1. KNaZnTe2 in C2/c: r²SCAN+rVV10 shifted to the HSE06 gap real part of the refractive index for E ∥ b at 589 nm 2.39, refractive index at 589 nm for light polarized almost perpendicular to the bc plane 2.41, index of refraction at 589 nm for light polarized 4° from the c-axis 2.52
2. Fr2TlVF6 in R-3m: r²SCAN+U shifted to the HSE06 gap real part of the refractive index at 589 nm with the electric field perpendicular to c 1.66, refractive index n in the crystallographic c direction at λ = 589 nm 1.65
3. C48H26S2 in C2: r²SCAN+rVV10 shifted to the HSE06 gap index of refraction at 589 nm for light polarized 13° from the c-axis 1.92, real part of the refractive index for E ∥ b at 589 nm 2.05, refractive index at 589 nm for light polarized at 25° to a 2.88
4. Cu2Ba3Cs2Sb2S10 in C2/m: r²SCAN+rVV10 shifted to the HSE06 gap refractive index at 589 nm for light polarized almost perpendicular to the bc plane 2.38, index of refraction at 589 nm for light polarized 5° from the c-axis 2.54, real part of the refractive index for E ∥ b at 589 nm 2.70
5. Li2HgHF6 in C2/m: r²SCAN shifted to the HSE06 gap refractive index at 589 nm for light polarized at 28° to a 1.46, real part of the refractive index for E ∥ b at 589 nm 2.79, index of refraction at 589 nm for light polarized 34° from the c-axis 3.08
6. Y3BaF11 in P-1: r²SCAN shifted to the HSE06 gap index of refraction at 589 nm along a principal axis tilted 45° from b 1.55, index of refraction at 589 nm for light polarized 45° from the c-axis 1.56, refractive index at 589 nm for light polarized at 15° to a 1.57
7. (NH4)2Be2NiF8·6H2O in P21/c: r²SCAN+U+rVV10 shifted to the HSE06 gap real part of the refractive index for E ∥ a at 589 nm 1.41, real part of the refractive index for E ∥ b at 589 nm 1.42, refractive index n for 589 nm light polarised normal to (001) 1.42
8. TlThBr5 in Immm: r²SCAN+rVV10 shifted to the HSE06 gap real part of the refractive index for E ∥ a at 589 nm 1.84, real part of the refractive index for E ∥ b at 589 nm 1.84, refractive index n in the crystallographic c direction at λ = 589 nm 1.91